Calculated properties

r²SCAN on HSE06 geometries run on m-HfO2, zirconium–copper complex (Zr_Hf–Cu_i), charge 0, spin 1/2, about C1 symmetry, nucleus: Cu with 3 O at 1.95 to 2.19 Å, 1 Zr at 2.55 Å and 3 Hf at 2.63 to 2.74 Å, part of the defect, 2.55 Å from the atom with the most spin (remark: transition-metal guests' couplings missed their lab check; this charge is never the stable one) finished: ⁶³Cu isotropic hyperfine constant = 1946 MHz, dipolar ⁶³Cu hyperfine coupling A_dip (A∥ = A_iso + 2A_dip) = 41.3 MHz